DFT results

solid Zr(C17H29)(C7H7) (C17H29 has SMILES CC(C)c1c[c-](C(C)C)c(C(C)C)c1C(C)C, C7H7 has SMILES C1=CC=C[CH-]C=C1), molecular crystal, space group P21/c, 4 formula units per primitive cell / r2SCAN+rVV10//rev-vdW-DF2 (remark: the same calculation in rev-vdW-DF2 missed its lab check on differences between like compounds) / E_sub (no ZPE or thermal corrections): 140.7 kJ mol⁻¹ / enthalpy of sublimation at 298 K, estimated as the static sublimation energy minus 2RT: 135.7 kJ mol⁻¹
ion-pair production in the gas phase (e + MoO(OH)2 → MoO(OH)⁺ + OH⁻ + e) / PBE0-D3(BJ)//ωB97X-D3(BJ) (remark: not checked against measurements; a ground state's spin is unsure) / thermochemical threshold Eth(0 K): 10.68 eV
amorphous In-Zn-O with In:Zn = 1:1, O atom (bonded to 3 In and 1 Zn; 3.50 Å from the defect) at an O vacancy holding one H (charge +1; as H on metal; the missing O was bonded to 1 In and 3 Zn; nearest metals Zn at 1.9 Å, Zn at 2.0 Å, Zn at 2.1 Å, Zn at 2.7 Å and In at 3.0 Å) / HSE06 on r2SCAN geometries (remark: such values missed their lab check; a learned potential made the glass; includes a lasting rearrangement of the glass; the sign means little, as η is near 1) / ¹⁷O C_Q: -2.91 MHz
cubic diamond (C), Nb_C defect, defect conc. 1E20/cm3, q = -1, 2 unpaired e⁻, excl. free-carrier scattering / HSE06 (partly with r2SCAN force constants) + T-matrix and Boltzmann transport (remark: the same calculation in r2SCAN missed its lab check on dopants that give free carriers; leaves out scattering by the defect's spin or reorientation; from a small supercell, whose images affect the defect strongly) / average phonon-defect scattering rate at 4 THz due to the mass difference only: 2.8 ns⁻¹ / average phonon-defect scattering rate at 6 THz due to the mass difference only: 31 ns⁻¹ / average phonon-defect scattering rate at 8 THz due to the mass difference only: 450 ns⁻¹ / average phonon-defect scattering rate at 12 THz due to the mass difference only: 160 ns⁻¹ / average phonon-defect scattering rate at 16 THz due to the mass difference only: 68 ns⁻¹ / average phonon-defect scattering rate at 24 THz due to the mass difference only: 75 ns⁻¹
amorphous Ga-Zn-O with Ga:Zn = 5:1, O atom (bonded to 3 Ga at 1.80 to 1.97 Å), quenched structure 1, no defects / r²SCAN (remark: such values missed their lab check; a learned potential made the glass) / ¹⁷O C_Q: 3.22 MHz / electric-field-gradient (EFG) asymmetry η: 0.67
1T-CoTe2, relaxed using the r2SCAN functional / LAK (remark: without dispersion, so weakly bound layers or chains may lie too far apart) / ρ₀λ product along a (constant mean free path approximation): 12.9 ×10⁻¹⁶ Ω m² / ρ₀λ product along c (constant mean free path approximation): 31.8 ×10⁻¹⁶ Ω m² / ρ·λ (constant-MFP model, with ρ taken as 3/Tr σ): 16.1 ×10⁻¹⁶ Ω m²
reaction Me-amd* → CH3NC(CH3)NCH2* + H* on Al/Sc-terminated Al3Sc(111), Me-amd: N,N'-dimethylacetamidinate / rev-vdW-DF2 (remark: this method missed its lab check) / reaction barrier measured from the adsorbed reactant: 1.02 eV
Si–O bond-breaking reaction of the SiO2 model cluster Si(OH)3-OSiH3 with HF and AcOH in water, with 3 extra water molecules treated explicitly, 1 mol L⁻¹ preassembled etchant, via an associative pathway / ωB97M-V/C-PCM//B3LYP-D4 (remark: this method missed its lab check; in ωB97M-V/SMD it lies below a neighboring minimum, so is no barrier from that side) / ΔG(separated reactants → TS2) at 25 °C (H transfer): 31.9 kJ mol⁻¹ / ΔG(TS4) vs. separated reactants (Si–O cleavage, 25 °C): 38.7 kJ mol⁻¹
Si (space group Fd-3m), (111) surface, 28.3 Å slab, relaxed in the 1×1 cell, cut between atomic planes 2.36 Å apart / r²SCAN (remark: may be a surface state) / ionization potential (IP) of the highest occupied state: 4.59 eV
Sr-doped wurtzite ZnO with Sr on 4.17% of cation sites, stress-free, Zn46Sr2O48 SQS supercell, one configuration / r2SCAN+rVV10 (remark: not checked against measurements) / longitudinal wave velocity along the c axis at constant electric displacement: 6.31 km s⁻¹
RuH(PF2)2* fragmentation step giving RuH(PF2)* + PF2* on an Ru(0001) slab / optB88-vdW//rev-vdW-DF2 (remark: this method puts whole depositions too far uphill) / ΔE_rxn (species adsorbed separately): -0.04 eV
non-crystalline In–Ga–Zn oxide with [In]:[Ga]:[Zn] = 2:2:1, In atom (bonded to 6 O; 2.86 Å from the defect) at interstitial H (charge -1; as a hydroxyl; nearest metals Ga at 2.4 Å, In at 2.6 Å, In at 2.6 Å, In at 2.6 Å and In at 2.9 Å) / HSE06 on r2SCAN geometries (remark: such values missed their lab check, which had only other elements; a learned potential made the glass; it may ionize in a larger cell; metals trap two of the electrons, and in HSE06 such forms are almost never as stable as charge +1; the sign means little, as η is near 1) / ¹¹⁵In nuclear quadrupole coupling constant (C_Q): -136 MHz
bare alpha-Al2O3(0001), ligand transfer O* + SiF4 → O-SiF3* + F*, which hands F to a top Al atom (originally bonded to 3 O), surface unit cell of 1.37 nm² / transition-state theory on RPBE//r2SCAN+rVV10 (remark: not checked against measurements; the saddle may be that of another motion) / base-10 logarithm of the forward rate constant in s⁻¹ at 150 °C, with the adsorbed state as the initial state: 8.8 / base-10 logarithm of the forward rate constant in s⁻¹ at 250 °C, with the adsorbed state as the initial state: 9.6 / base-10 logarithm of the forward rate constant in s⁻¹ at 350 °C, with the adsorbed state as the initial state: 10.1
Ag(111) with 3.5×10¹⁴ cm⁻² Br adsorbed on the terrace, etch step *AgBr + *Br → AgBr2(g) (the Ag is an adatom, and takes Br from the terrace), surface unit cell of 1.15 nm² / RPBE//r2SCAN+rVV10 (remark: not checked against measurements; another form of the site takes a further ligand with no barrier; the open-shell product is less sure) / overall activation barrier including product desorption (maximum energy increase from any state to a subsequent one): 1.48 eV
non-crystalline In–Ga–Zn oxide with [In]:[Ga]:[Zn] = 3:1:1, Ga atom (bonded to 5 O; 3.62 Å from the defect) at an O vacancy (charge +2; the missing O was bonded to 3 In; nearest metals In at 2.6 Å, In at 2.6 Å, In at 2.7 Å, In at 3.1 Å and In at 3.5 Å) / r²SCAN (remark: not checked against measurements; a learned potential made the glass; without the cell's charged background, about 0.2 eV higher per unit of positive charge; with the core hole its sign may differ) / initial-state Ga 1s core-level binding energy shift relative to the Ga average in the defect-free film: -0.18 eV / change in the atom's initial-state Ga 1s binding energy on introducing the defect: 0.08 eV
reaction Mo((CH3)3CN)2(N(CH3)2)2(g) + 2/3 (CH3)2NNH2(g) → Mo(s) + 8/3 CH3C(CH3)NH(g) + 5/3 HN(CH3)2(g) + CH3NCH2(g) / r2SCAN+rVV10//rev-vdW-DF2 (remark: this method missed its lab check, putting depositions too far uphill) / electronic reaction energy ΔEr: 1.90 eV / reaction free energy ΔG(T = 200 °C, pi = 1 bar for each gas): -1.27 eV / reaction free energy ΔG(T = 300 °C, pi = 1 bar for each gas): -1.89 eV / reaction free energy ΔG(T = 400 °C, pi = 1 bar for each gas): -2.49 eV